baddeleyite (O2Zr), chromium on the zirconium site, charge +1, spin 1/2, about C1 symmetry, nucleus: Zr with 7 O at 2.03 to 2.30 Å, 3.13 Å from the atom with the most spin | PBEsol on HSE06 geometries (remark: hardly checked against measurements for such a metal; the isotropic part is numerically unsure by about 3 MHz; the isotropic part lacks core polarization) | ⁹¹Zr Fermi contact term A_iso -25.0 MHz
HfZrO4 (Pc), N on O's site next to N on O's site, polar orthorhombic phase, Hf and Zr in alternate (001) planes, charge -1, spin 1/2, on the O site with 2 Hf and 1 Zr at a mean 2.11 Å and the O site with 2 Hf and 2 Zr at a mean 2.19 Å, about C1 symmetry, nucleus: Zr with 5 O at 2.06 to 2.29 Å and 2 N at 2.09 to 2.21 Å, 2.21 Å from the atom with the most spin | PBEsol on HSE06 geometries (remark: this charge is never the stable one; the isotropic part is numerically unsure by about 3 MHz; the isotropic part lacks core polarization) | ⁹¹Zr Fermi contact term A_iso 12.3 MHz